Calculated properties

At the PBEsol level, CoPd2Ni3 in C2 shows an E_f of 0.1 eV atom⁻¹.
According to PBE+U, GdCo12Si6 in R-3m has an average volume per atom of 13 Å³/atom.
According to HSE06@PBE, CdHg5Te6 in C2 (+2% biaxial strain in the (001) plane) has a calculated E_g of 1.1 eV.
According to PET-OMat-S (machine-learned potential), YScGaN3 in Cm has a lowest zone-center optical phonon frequency (negative if imaginary) of 76.47 cm^-1.
According to LDA, PbHgSSe in R3m has an average volume per atom of 30 Å³/atom.
According to MACE-MPA-0 (machine-learned potential), ScZnInO4 in R3m has a bulk modulus B_0 of 135 GPa.
According to PBE, AgCuMn2As2 in Pm (-1.5% uniaxial strain along [100]) has a unit cell dimension a of 7.046 angstrom, a b-axis length of 3.639 angstrom, a length of lattice vector c of 7.937 angstrom, a D_calc of 7.468 g/cm3, an average nearest-neighbour interatomic distance of 2.498 angstrom and a distance from arsenic to the closest atom in its first coordination shell of 2.421 angstrom.
According to PW91, wurtzite SiGe in P63mc has an average volume per atom of 22 Å³/atom.
At the PET-MAD-S 1.6 (machine-learned potential) level, Y3Ru in Pnma (-2% biaxial strain in the (001) plane) shows an average volume per atom of 26 Å³/atom.
At the PET-OMAD-S+D3(BJ) (machine-learned potential) level, Mg3ZnS4 in Pm-3m (-0.75% biaxial strain in the (001) plane) shows a lowest zone-center optical phonon frequency (negative if imaginary) of 68.41 cm^-1.
At the PBE+D3 level, Cd2SeTe in P3m1 (+1.6% biaxial strain in the (0001) plane) shows an E_strain of 3.452 meV atom⁻¹ and an average in-plane stress (tensile positive) of 1.067 GPa.
At the EAM (force field) level, W in Im-3m (-4.5% biaxial strain in the (001) plane, other dimensions held) shows an E_strain of 158.8 meV atom⁻¹ and an average in-plane stress (tensile positive) of -38.48 GPa.